Formula, Symmetry, Functional, Shear modulus [GPa], Young's modulus [GPa]
Ir₅Fe, Cmmm, DFT-r2SCAN, 192, 482